Simulation summary

Formula; System; Method; Remark; Quadrupole coupling C_Q of ¹¹⁵In [MHz]; Field-gradient asymmetry η
In-Zn-O in the amorphous phase (In:Zn at. ratio 1:2); "In atom (bonded to 6 O; 3.65 Å from the defect) at interstitial H (charge -1; as H on metal; nearest metals In at 1.9 Å, In at 1.9 Å, In at 3.1 Å, Zn at 3.1 Å and Zn at 3.2 Å)"; r²SCAN; "such values missed their lab check, which had only other elements; a learned potential made the glass; usually not the lowest form at this charge; the sign means little, as η is near 1"; 105; 0.92